We ran GGA-PBE on a neutral C-on-N antisite (site 2 of 2) in Ti4CN3 in P4/mmm (32-atom cell, from the pure elements) and found that its formation energy is 1.55 eV.